Crystal  Case  Functional  Remark  Result
the gas-phase protolysis Nb((CH3)3CN)(N(CH3)2)3 + N2H4 → Nb((CH3)3CN)(N(CH3)2)2(NH2NH) + HN(CH3)2  -  transition-state theory with Eckart tunneling on PBE0-D3(BJ)//ωB97X-D3(BJ)  the same calculation in ωB97M-V missed its lab check on rates  log10(k_∞/cm³ molecule⁻¹ s⁻¹) at 100 °C -16.8; log10(k_∞/cm³ molecule⁻¹ s⁻¹) at 200 °C -16.5; log10(k_∞/cm³ molecule⁻¹ s⁻¹) at 300 °C -16.3; log10(k_∞/cm³ molecule⁻¹ s⁻¹) at 400 °C -16.1
vapor-phase conversion of Zn(C2H5)2 and NH2 into Zn(C2H4)(C2H5) and NH3 by an abstraction mechanism  -  transition-state theory with Eckart tunneling on r2SCAN-D4//ωB97X-D3(BJ)  overstated, as the saddle lies below the reactants  log10(k_∞/cm³ molecule⁻¹ s⁻¹) at 100 °C -9.2; log10(k_∞/cm³ molecule⁻¹ s⁻¹) at 200 °C -9.4; log10(k_∞/cm³ molecule⁻¹ s⁻¹) at 300 °C -9.8; log10(k_∞/cm³ molecule⁻¹ s⁻¹) at 400 °C -10.2
gas-phase proton-transfer reaction RuF5 + CH3CH2OH → Ru(CH3CH2O)F4 + HF  -  transition-state theory with Eckart tunneling on r2SCAN-D4//ωB97X-D3(BJ)  the same calculation in ωB97M-V missed its lab check on rates; in ωB97M-V at 300 °C it's limited by collisions, so only an upper bound; overstated, as the saddle lies below the reactants  log10(k_∞/cm³ molecule⁻¹ s⁻¹) at 100 °C -9.4; log10(k_∞/cm³ molecule⁻¹ s⁻¹) at 200 °C -9.4; log10(k_∞/cm³ molecule⁻¹ s⁻¹) at 300 °C -9.3; log10(k_∞/cm³ molecule⁻¹ s⁻¹) at 400 °C -9.3
the gas-phase oxidative addition Mo(EtCp)2 + CH3OH → MoH(CH3O)(EtCp)2  -  transition-state theory with Eckart tunneling on PW6B95-D3(BJ)//ωB97X-D3(BJ)  the same calculation in ωB97M-V missed its lab check on rates; needs a change of spin, so may be far slower; another path, which needs no crossing of spins, may set the rate; may be far slower at low pressure  common logarithm of the limiting high-pressure second-order rate constant in cm³/(molecule·s) at 100 °C via the singlet pathway -21.7; common logarithm of the limiting high-pressure second-order rate constant in cm³/(molecule·s) at 200 °C via the singlet pathway -20.6; common logarithm of the limiting high-pressure second-order rate constant in cm³/(molecule·s) at 300 °C via the singlet pathway -19.7; common logarithm of the limiting high-pressure second-order rate constant in cm³/(molecule·s) at 400 °C via the singlet pathway -19.1
gas-phase proton-transfer reaction PtF6 + HBr → PtBrF5 + HF  -  transition-state theory with Eckart tunneling on PW6B95-D3(BJ)//ωB97X-D3(BJ)  the same calculation in ωB97M-V missed its lab check on rates; in ωB97M-V at 300 °C it's limited by collisions, so only an upper bound; overstated, as the saddle lies below the reactants; strong spin-orbit coupling is left out  log10(k_∞/cm³ molecule⁻¹ s⁻¹) at 100 °C -9.6; log10(k_∞/cm³ molecule⁻¹ s⁻¹) at 200 °C -9.5; log10(k_∞/cm³ molecule⁻¹ s⁻¹) at 300 °C -9.5; log10(k_∞/cm³ molecule⁻¹ s⁻¹) at 400 °C -9.4
gas-phase proton-transfer reaction IrCl(CO)3 + HI → IrI(CO)3 + HCl  -  transition-state theory with Eckart tunneling on PBE0-D3(BJ)//ωB97X-D3(BJ)  the same calculation in ωB97M-V missed its lab check on rates  log10(k_∞/cm³ molecule⁻¹ s⁻¹) at 100 °C -14.6; log10(k_∞/cm³ molecule⁻¹ s⁻¹) at 200 °C -14.3; log10(k_∞/cm³ molecule⁻¹ s⁻¹) at 300 °C -14.2; log10(k_∞/cm³ molecule⁻¹ s⁻¹) at 400 °C -14.0
gas-phase abstraction ScCp2Cl + SiCl3 → ScCp2 + SiCl4  -  transition-state theory with Eckart tunneling on PW6B95-D3(BJ)//ωB97X-D3(BJ)  not checked against measurements; in ωB97M-V at 300 °C it's limited by the products' separation, so only an upper bound; overstated, as the saddle lies below the reactants  log10(k_∞/cm³ molecule⁻¹ s⁻¹) at 100 °C -15.5; log10(k_∞/cm³ molecule⁻¹ s⁻¹) at 200 °C -14.5; log10(k_∞/cm³ molecule⁻¹ s⁻¹) at 300 °C -13.8; log10(k_∞/cm³ molecule⁻¹ s⁻¹) at 400 °C -13.4
gas-phase silylation Cu(acac)2 + SiH2Cl2 → Cu(SiHCl2)(acac) + Hacac  Hacac: acetylacetone (enol), acac: acetylacetonate  transition-state theory with Eckart tunneling on r2SCAN-D4//ωB97X-D3(BJ)  not checked against measurements  log10(k_∞/cm³ molecule⁻¹ s⁻¹) at 100 °C -29.9; log10(k_∞/cm³ molecule⁻¹ s⁻¹) at 200 °C -26.7; log10(k_∞/cm³ molecule⁻¹ s⁻¹) at 300 °C -24.6; log10(k_∞/cm³ molecule⁻¹ s⁻¹) at 400 °C -23.1
gas-phase ligand exchange Ir(cod)Cp + Al(CH3)3 → Ir(CH3)(cod) + Al(CH3)2Cp  cod: 1,5-cyclooctadiene  transition-state theory with Eckart tunneling on PW6B95-D3(BJ)//ωB97X-D3(BJ)  not checked against measurements; in ωB97M-V at 300 °C it's limited by the products' separation, so only an upper bound; part of the path wasn't followed, so the barrier may be higher  log10(k_∞/cm³ molecule⁻¹ s⁻¹) at 100 °C -31.6; log10(k_∞/cm³ molecule⁻¹ s⁻¹) at 200 °C -26.6; log10(k_∞/cm³ molecule⁻¹ s⁻¹) at 300 °C -23.4; log10(k_∞/cm³ molecule⁻¹ s⁻¹) at 400 °C -21.1
protolysis of Ti(CH3CH(CH3)O)4 by CH3OH in the gas phase, giving Ti(CH3CH(CH3)O)3(CH3O) and CH3CH(CH3)OH  -  transition-state theory with Eckart tunneling on r2SCAN-D4//ωB97X-D3(BJ)  the same calculation in ωB97M-V missed its lab check on rates  log10(k_∞/cm³ molecule⁻¹ s⁻¹) at 100 °C -14.8; log10(k_∞/cm³ molecule⁻¹ s⁻¹) at 200 °C -14.9; log10(k_∞/cm³ molecule⁻¹ s⁻¹) at 300 °C -14.9; log10(k_∞/cm³ molecule⁻¹ s⁻¹) at 400 °C -14.9
silyl-transfer reaction MoF5 + SiH2Cl2 → Mo(SiHCl2)F4 + HF in the gas phase  -  transition-state theory with Eckart tunneling on PW6B95-D3(BJ)//ωB97X-D3(BJ)  not checked against measurements  log10(k_∞/cm³ molecule⁻¹ s⁻¹) at 100 °C -34.3; log10(k_∞/cm³ molecule⁻¹ s⁻¹) at 200 °C -30.2; log10(k_∞/cm³ molecule⁻¹ s⁻¹) at 300 °C -27.5; log10(k_∞/cm³ molecule⁻¹ s⁻¹) at 400 °C -25.5
the gas-phase oxidative addition Ir(C2H4)(acac) + CH3OH → IrH(C2H4)(CH3O)(acac)  acac: acetylacetonate  transition-state theory with Eckart tunneling on ωB97M-V//ωB97X-D3(BJ)  this method missed its lab check on rates; overstated, as the saddle lies below the reactants; may be far slower at low pressure  log10(k_∞/cm³ molecule⁻¹ s⁻¹) at 100 °C -9.5; log10(k_∞/cm³ molecule⁻¹ s⁻¹) at 200 °C -10.3; log10(k_∞/cm³ molecule⁻¹ s⁻¹) at 300 °C -11.0; log10(k_∞/cm³ molecule⁻¹ s⁻¹) at 400 °C -11.5
the gas-phase oxidative addition RhH(CO)3 + CH3OH → RhH2(CH3O)(CO)3  -  transition-state theory with Eckart tunneling on PW6B95-D3(BJ)//ωB97X-D3(BJ)  the same calculation in ωB97M-V missed its lab check on rates; may be far slower at low pressure  log10(k_∞/cm³ molecule⁻¹ s⁻¹) at 100 °C -37.0; log10(k_∞/cm³ molecule⁻¹ s⁻¹) at 200 °C -32.3; log10(k_∞/cm³ molecule⁻¹ s⁻¹) at 300 °C -29.2; log10(k_∞/cm³ molecule⁻¹ s⁻¹) at 400 °C -26.9
vapor-phase conversion of YCl3 and SiCl3 into YCl2 and SiCl4 by an abstraction mechanism  -  transition-state theory with Eckart tunneling on PW6B95-D3(BJ)//ωB97X-D3(BJ)  not checked against measurements; in ωB97M-V at 300 °C it's limited by the products' separation, so only an upper bound; overstated, as the saddle lies below the reactants  log10(k_∞/cm³ molecule⁻¹ s⁻¹) at 100 °C -18.8; log10(k_∞/cm³ molecule⁻¹ s⁻¹) at 200 °C -17.0; log10(k_∞/cm³ molecule⁻¹ s⁻¹) at 300 °C -15.7; log10(k_∞/cm³ molecule⁻¹ s⁻¹) at 400 °C -14.9
gas-phase ligand exchange between VOCl3 and Al(C2H5)3 to form VO(C2H5)Cl2 and Al(C2H5)2Cl  -  transition-state theory with Eckart tunneling on PW6B95-D3(BJ)//ωB97X-D3(BJ)  not checked against measurements; a lower saddle may exist; one step's saddle wasn't found in DFT; overstated, as the saddle lies below the reactants  log10(k_∞/cm³ molecule⁻¹ s⁻¹) at 100 °C -12.3; log10(k_∞/cm³ molecule⁻¹ s⁻¹) at 200 °C -13.0; log10(k_∞/cm³ molecule⁻¹ s⁻¹) at 300 °C -13.5; log10(k_∞/cm³ molecule⁻¹ s⁻¹) at 400 °C -13.8
the gas-phase abstraction CuCl + GeH3 → Cu + GeH3Cl  -  transition-state theory with Eckart tunneling on ωB97M-V//ωB97X-D3(BJ)  not checked against measurements; overstated, as the saddle lies below the reactants  log10(k_∞/cm³ molecule⁻¹ s⁻¹) at 100 °C -9.7; log10(k_∞/cm³ molecule⁻¹ s⁻¹) at 200 °C -10.2; log10(k_∞/cm³ molecule⁻¹ s⁻¹) at 300 °C -10.6; log10(k_∞/cm³ molecule⁻¹ s⁻¹) at 400 °C -10.8
oxidative addition reaction IrH(PF3)3 + CH3OH → IrH2(CH3O)(PF3)3 in the gas phase  -  transition-state theory with Eckart tunneling on PBE0-D3(BJ)//ωB97X-D3(BJ)  the same calculation in ωB97M-V missed its lab check on rates; in ωB97M-V at 300 °C it's limited by the product's own Gibbs energy, so only an upper bound; a species has a lower, rearranged form; needs a change of spin, so may be far slower; may be far slower at low pressure; a path in another spin may be far faster; strong spin-orbit coupling is left out; a species is a high-lying triplet, not what would really form  common logarithm of the limiting high-pressure second-order rate constant in cm³/(molecule·s) at 100 °C via the singlet pathway -48.1; common logarithm of the limiting high-pressure second-order rate constant in cm³/(molecule·s) at 200 °C via the singlet pathway -40.8; common logarithm of the limiting high-pressure second-order rate constant in cm³/(molecule·s) at 300 °C via the singlet pathway -36.0; common logarithm of the limiting high-pressure second-order rate constant in cm³/(molecule·s) at 400 °C via the singlet pathway -32.6
gas-phase ligand exchange between TiH3I and SiH4 to form TiH4 and SiH3I  -  transition-state theory with Eckart tunneling on PW6B95-D3(BJ)//ωB97X-D3(BJ)  not checked against measurements  log10(k_∞/cm³ molecule⁻¹ s⁻¹) at 100 °C -27.0; log10(k_∞/cm³ molecule⁻¹ s⁻¹) at 200 °C -23.2; log10(k_∞/cm³ molecule⁻¹ s⁻¹) at 300 °C -20.8; log10(k_∞/cm³ molecule⁻¹ s⁻¹) at 400 °C -19.1
oxidative addition reaction PtCl2(CO)2 + H2S → PtH(SH)Cl2(CO)2 in the gas phase  -  transition-state theory with Eckart tunneling on PBE0-D3(BJ)//ωB97X-D3(BJ)  the same calculation in ωB97M-V missed its lab check on rates; may be far slower at low pressure  log10(k_∞/cm³ molecule⁻¹ s⁻¹) at 100 °C -34.4; log10(k_∞/cm³ molecule⁻¹ s⁻¹) at 200 °C -29.9; log10(k_∞/cm³ molecule⁻¹ s⁻¹) at 300 °C -27.0; log10(k_∞/cm³ molecule⁻¹ s⁻¹) at 400 °C -24.9
the gas-phase insertion VOCl3 + SiF2 → VO(SiClF2)Cl2  -  transition-state theory with Eckart tunneling on PBE0-D3(BJ)//ωB97X-D3(BJ)  the same calculation in ωB97M-V missed its lab check on rates; may be far slower at low pressure  log10(k_∞/cm³ molecule⁻¹ s⁻¹) at 100 °C -14.5; log10(k_∞/cm³ molecule⁻¹ s⁻¹) at 200 °C -14.4; log10(k_∞/cm³ molecule⁻¹ s⁻¹) at 300 °C -14.4; log10(k_∞/cm³ molecule⁻¹ s⁻¹) at 400 °C -14.3
gas-phase proton-transfer reaction Ta(CH3O)2(CH3)Cl2 + CH3OH → Ta(CH3O)3Cl2 + CH4  -  transition-state theory with Eckart tunneling on ωB97M-V//ωB97X-D3(BJ)  this method missed its lab check on rates  log10(k_∞/cm³ molecule⁻¹ s⁻¹) at 100 °C -15.8; log10(k_∞/cm³ molecule⁻¹ s⁻¹) at 200 °C -15.6; log10(k_∞/cm³ molecule⁻¹ s⁻¹) at 300 °C -15.5; log10(k_∞/cm³ molecule⁻¹ s⁻¹) at 400 °C -15.3
gas-phase abstraction Ru(cod)(CO)3 + O → Ru(cyclo[CH2CH2CHCHCH2CHCHCH])(CO)3 + OH  cod: 1,5-cyclooctadiene  transition-state theory with Eckart tunneling on ωB97M-V//ωB97X-D3(BJ)  not checked against measurements; in ωB97M-V at 300 °C it's limited by collisions, so only an upper bound; overstated, as the saddle lies below the reactants; the pair may be trapped as a complex  log10(k_∞/cm³ molecule⁻¹ s⁻¹) at 100 °C -9.2; log10(k_∞/cm³ molecule⁻¹ s⁻¹) at 200 °C -9.2; log10(k_∞/cm³ molecule⁻¹ s⁻¹) at 300 °C -9.2; log10(k_∞/cm³ molecule⁻¹ s⁻¹) at 400 °C -9.1
gas-phase addition pathway from MoO2Cl2 + H2S to MoO(OH)(SH)Cl2  -  transition-state theory with Eckart tunneling on PBE0-D3(BJ)//ωB97X-D3(BJ)  not checked against measurements; may be far slower at low pressure  log10(k_∞/cm³ molecule⁻¹ s⁻¹) at 100 °C -23.4; log10(k_∞/cm³ molecule⁻¹ s⁻¹) at 200 °C -21.5; log10(k_∞/cm³ molecule⁻¹ s⁻¹) at 300 °C -20.1; log10(k_∞/cm³ molecule⁻¹ s⁻¹) at 400 °C -19.1
gas-phase proton-transfer reaction Al(C2H5)2(CH3O) + CH3OH → Al(C2H5)(CH3O)2 + C2H6  -  transition-state theory with Eckart tunneling on CCSD(T)//ωB97X-D3(BJ)  the same calculation in ωB97M-V missed its lab check on rates; overstated, as the saddle lies below the reactants  log10(k_∞/cm³ molecule⁻¹ s⁻¹) at 100 °C -13.0; log10(k_∞/cm³ molecule⁻¹ s⁻¹) at 200 °C -13.4; log10(k_∞/cm³ molecule⁻¹ s⁻¹) at 300 °C -13.6; log10(k_∞/cm³ molecule⁻¹ s⁻¹) at 400 °C -13.7